1. 3C-carborundum in F4̄3m, no. 216, substitutional lead impurity at the carbon site, uncharged: PBEsol (partly with r2SCAN force constants) + T-matrix and Boltzmann transport (remark: the same calculation in r2SCAN missed its lab check) defect concentration n_d that lowers κ_L by 10% at 300 K 2.1e+18 per cm³, defect concentration n_d that lowers κ_L by 50% at 300 K 3.2e+19 per cm³